DFT results

Calculations on La3CuAl4 (space group Pmmn) with r2SCAN yield a principal component of the electric field gradient at the copper site of -2.19 ×10²¹ V/m², an asymmetry parameter η of the Cu EFG tensor of 0.71, a Cu quadrupolar coupling magnitude of 11.7 MHz and a highest ν_NQR(Cu) of 6.31 MHz. Calculations on BiGaWO6 (space group P-31c) with r2SCAN yield a ΔE_hull of 57 meV/atom, a crystal binding energy relative to isolated atoms of 5.31 eV/atom, a calculated density of 8.13 g cm⁻³ and a heat of formation with spin-orbit effects included of -1.895 eV/atom. With r2SCAN, we obtain for Tl2Pb2NpO6 (space group C2/m) an E_form of -1.7 eV/atom. Calculations on LaRu3Si2 (space group P6/mmm) with r2SCAN yield an ε_2 at 3 eV excluding the intraband (Drude) term of 15 and an ε_2 at 5 eV excluding the intraband (Drude) term of 7.9. With r2SCAN+rVV10, we obtain for Tl3BBr6 (space group Cmc21) a principal component of the electric field gradient at the boron site of 0.174 ×10²¹ V/m², an asymmetry parameter η of the B EFG tensor of 0.97, a B quadrupolar coupling magnitude of 0.171 MHz and a highest ν_NQR(B) of 0.098 MHz. Calculations on Y2Ni3AlSi4 (space group P-4m2) with r2SCAN yield an absorption cross section per unit volume of a small sphere in water from 400 to 700 nm of 14 μm²/μm³ and an absorption cross section per unit volume of a small sphere in water from 700 to 1350 nm of 8.1 μm²/μm³. Calculations on rutile-type PdF2 with r2SCAN yield an E(VB) − E(VB−1) in the spin channel of the valence-band maximum of 0.37 eV. With r2SCAN+rVV10, we obtain for Cs2CrSe2S (space group C2/c) a ΔE_hull of 74 meV/atom, a crystal binding energy relative to isolated atoms of 3.40 eV/atom and a calculated density of 4.33 g cm⁻³. Calculations on Sc4OsCl4 (space group C2/c) with r2SCAN yield an elastic constant C46 of -1.9 GPa. With HSE06, we obtain for Ac2Te2S (space group Cmc21) a calculated smallest valence-to-conduction band separation at the same k-point of 2.08 eV, a calculated electronic band gap E_g with SOC included of 1.90 eV and a calculated min. direct gap (incl. SOC) of 1.96 eV. Calculations on AlCr2VS6 (space group R3) with r2SCAN yield a Curie temperature of 152 K, a magnetic transition temperature from mean-field theory (MFT) of 230 K, a Weiss constant θ of 197 K, an energy width of the spin-wave spectrum of 110 meV, a spin wave stiffness D of 95 meV Å² and an A_ex of 1.8 pJ/m. With r2SCAN+rVV10, we obtain for Cs2AgICl6 (space group I4/mmm) a VB1–VB2 splitting of 0.00 eV. Calculations on C13H15AlN2 (space group P-1) with r2SCAN+rVV10 yield a cell volume per atom of 9 Å³/atom. Calculations on NaCuI2Br6 (space group P-1) with r2SCAN+rVV10 yield a Cu quadrupolar coupling magnitude of 59.1 MHz, a highest ν_NQR(Cu) of 29.8 MHz, a principal component of the electric field gradient at the iodine site of 152 ×10²¹ V/m², an asymmetry parameter η of the I EFG tensor of 0.17, an I quadrupolar coupling magnitude of 2525 MHz and a highest ν_NQR(I) of 753 MHz. Calculations on Sr2Rh3Sb4 (space group Fmmm) with r2SCAN yield a NN Rh–Sb separation of 2.62 Å and a NN Sr–Sb separation of 3.47 Å. Calculations on K4InBr4Cl (space group I4/m) with r2SCAN+rVV10 yield a cell volume per atom of 34 Å³/atom. Calculations on MgCuAu6 (space group P4/mmm) with r2SCAN yield an Au–Au nearest-neighbor distance of 2.85 Å, a NN Cu–Au separation of 2.85 Å and a NN Mg–Au separation of 2.88 Å. Calculations on La2Ru2Cu (space group C2/c) with r2SCAN yield an interband ε_2 averaged over 800–2500 nm of 44. With r2SCAN, we obtain for V15Al (space group Pm-3m) a principal component of the electric field gradient at the aluminum site of -0.12 ×10²¹ V/m², an asymmetry parameter η of the Al EFG tensor of 0.00, an Al quadrupolar coupling magnitude of 0.432 MHz and a highest ν_NQR(Al) of 0.130 MHz. With HSE06, we obtain for LiPbMnO4 (space group Imma) a calculated smallest valence-to-conduction band separation at the same k-point of 2.04 eV and a calculated electronic band gap E_g with SOC included of 1.95 eV. With r2SCAN, we obtain for Zr11Sb18 (space group I-42d) an average volume of zirconium atoms by Bader partitioning of 16.0 Å^3 and an average volume of antimony atoms by Bader partitioning of 29.3 Å^3. Calculations on CoB2S4O16 (space group P21/c) with r2SCAN+U shifted to the HSE06 gap yield a photon energy hν at the 1 per micron onset of direct absorption of 5.59 eV, a calculated absorption edge offset above E_g of 0.50 eV, a photon energy hν at the 10 per micron onset of direct absorption of 9.44 eV, a direct optical absorption coefficient α at λ = 589 nm of 0.00 per μm and a maximum theoretical PV efficiency for a 0.5-micrometer-thick absorber (direct absorption only) of 0.0 %. With r2SCAN+U+rVV10, we obtain for MnIn2Br4 (space group Fddd) a NN Mn–Br separation of 2.50 Å and a NN In–Br separation of 3.22 Å. Calculations on Pt3CrO8 (space group P63mc) with HSE06 yield a calculated smallest valence-to-conduction band separation at the same k-point of 0.95 eV.